At the r²SCAN level, C on Si's site near the interface of SiO2 on the polar faces of 4H-SiC (2.1 Å into the amorphous SiO2 from interface 1, the Si face, (0001), of 4H-SiC against SiO2, at a site bonded to 4 O) (remark: one site in one model; shallow levels aren't counted; includes a wider rearrangement of the stack) shows a charge state stable throughout the bandgap of 4H-SiC of 0.00 e.